Computed values

Compound, Space group, Functional, Result
tetragonal La3YAl4, "P4/mmm, tetragonal", DFT (r2SCAN), electric field gradient V_zz at Y 2.76 ×10²¹ V/m²; EFG asymmetry parameter η at the Y site 0.00
Sc4NiIn12, Im-3m, DFT (r2SCAN), electric field gradient V_zz at Sc 1.74 ×10²¹ V/m²; EFG asymmetry parameter η at the Sc site 0.00; magnitude of the Sc quadrupole coupling constant 9.25 MHz; highest NQR transition frequency for Sc 1.98 MHz; electric field gradient V_zz at Ni 0.00 ×10²¹ V/m²
trigonal TlAsTeO6, "P312, trigonal", DFT (r2SCAN), electric field gradient V_zz at Tl -11.4 ×10²¹ V/m²; EFG asymmetry parameter η at the Tl site 0.00; electric field gradient V_zz at As 1.26 ×10²¹ V/m²; EFG asymmetry parameter η at the As site 0.00; magnitude of the As quadrupole coupling constant 9.48 MHz; highest NQR transition frequency for As 4.74 MHz
orthorhombic LaAgSn, "Pnma, orthorhombic", DFT (r2SCAN), electric field gradient V_zz at La 2.25 ×10²¹ V/m²; EFG asymmetry parameter η at the La site 0.27; magnitude of the La quadrupole coupling constant 11.2 MHz; highest NQR transition frequency for La 2.38 MHz; electric field gradient V_zz at Ag 6.46 ×10²¹ V/m²; EFG asymmetry parameter η at the Ag site 0.02